First-principles data

G0W0@ωB97X-D3(BJ)//ωB97X-D3(BJ) predicts that gaseous H2S (name: hydrogen sulfide) (remark: not checked against measurements) has an ionization energy of occupied level 4, counted from the highest, degenerate levels grouped of 23.6 eV.